Computed values

Q: What does PBE0@PBE give for a (11-20) slab of trigonal Mg2 S3 Se1 Zn2 [P3m1] (7.9 Å slab)?
A: The CBM depth below vacuum is 2.75 eV.

Task: estimate the DFT-PBEsol result for a free-standing 2D crystal of B8 C4 Se3 Te1 (remark: doubtful).
Answer: CBM depth below vacuum 2.91 eV

Q: What does PBE+D3(BJ) give for a sheet of MoSTe [R3m] (1 layer) (remark: doubtful)?
A: The CBM depth below vacuum is 4.74 eV.

Task: estimate the PBE+D3(BJ) result for a sheet of WSSe [R3m] (2 layers) (remark: doubtful).
Answer: CBM depth below vacuum 3.27 eV

Task: estimate the DFT-PBEsol result for a (11-20) slab of rhombohedral La1 Na1 O2 [R-3m] (7.3 Å slab).
Answer: CBM depth below vacuum 1.25 eV

Q: What does HSE06@PBE give for a (11-20) slab of CuPt-ordered InGaP2 [R3m] (8.1 Å slab)?
A: The CBM depth below vacuum is 3.66 eV.

Task: estimate the HSE06@PBE result for a (010) slab of orthorhombic Hf1 O4 Si1 [Cmmm] (13.0 Å slab).
Answer: CBM depth below vacuum 5.12 eV

Task: estimate the DFT-r2SCAN result for a (10-11) slab of rhombohedral C [R-3] (H-terminated 3.9 Å slab).
Answer: CBM depth below vacuum 0.72 eV

Task: estimate the DFT-HSE06 result for a free-standing 2D crystal of Bi1 In2 Sb1 Te6 (remark: doubtful).
Answer: CBM depth below vacuum 5.00 eV

Task: estimate the DFT-HSE06 result for the (11-20) surface of LiScS2 [R-3m] (7.4 Å film).
Answer: CBM depth below vacuum 3.00 eV

Q: What does HSE06@PBE give for a (0001) slab of hexagonal diamond Si [P6_3/mmc] (H-terminated 15.9 Å slab)?
A: The CBM depth below vacuum is 3.58 eV.

Q: What does DFT-PBEsol give for a (100) slab of orthorhombic Hf1 O4 Sn1 [Cmmm] (6.8 Å slab)?
A: The CBM depth below vacuum is 5.91 eV.

Q: What does PBE0@PBE give for a (100) slab of orthorhombic As4 Ga5 Sb1 [Imm2] (6.1 Å slab)?
A: The CBM depth below vacuum is 4.27 eV.

Q: What does DFT (LDA) give for a free-standing 2D crystal of tetragonal O2 Pb1 Sn1 [P4/nmm] (4-layer stack)?
A: The CBM depth below vacuum is 3.23 eV.

Task: estimate the DFT-PBE result for the (11-20) surface of AgSbTe2 [R-3m] (4.3 Å film).
Answer: CBM depth below vacuum 3.54 eV

Q: What does r²SCAN+rVV10 give for a free-standing 2D crystal of monoclinic Ge1 S2 Se2 Sn1 [Pm] (2-layer stack) (remark: doubtful)?
A: The CBM depth below vacuum is 5.53 eV.

Task: estimate the DFT-PBEsol result for the (001) surface of ZrGeO4 [I41/a] (7.9 Å film).
Answer: CBM depth below vacuum 3.73 eV

Task: estimate the PBE+D3(BJ) result for a free-standing 2D crystal of trigonal Ga1 In1 Se2 [P3m1] (1-layer slab) (remark: doubtful).
Answer: CBM depth below vacuum 4.40 eV

Task: estimate the DFT-PBE result for a (010) slab of monoclinic Al1 As2 Bi2 Ga3 [Cm] (10.8 Å slab).
Answer: CBM depth below vacuum 4.08 eV

Task: estimate the DFT-r2SCAN result for the (111) surface of Mg3P2 [Pn-3m] (6.9 Å film).
Answer: CBM depth below vacuum 2.42 eV

Q: What does HSE06@PBE give for a (110) slab of 3C-AlN (10.8 Å slab)?
A: The CBM depth below vacuum is 2.66 eV.
As measured, AlN (phase not stated) has an electron affinity of 1.9 eV (clean surface, approximate).

Task: estimate the DFT (LDA) result for a (11-20) slab of wurtzite CdTe [P6_3mc] (6.9 Å slab).
Answer: CBM depth below vacuum 3.72 eV
Experiment gives CdTe (F-43m) an electron affinity of 4.28 eV (p-type).

Task: estimate the WC result for a (110) slab of gamma''-FeN (6.0 Å slab).
Answer: CBM depth below vacuum 5.02 eV

Task: estimate the HSE06@PBE result for a (110) slab of rock-salt BaSe [Fm-3m] (9.4 Å slab).
Answer: CBM depth below vacuum 1.75 eV
Experiment gives BaSe (cubic, Fm-3m) an electron affinity of 0.95 eV (298 K).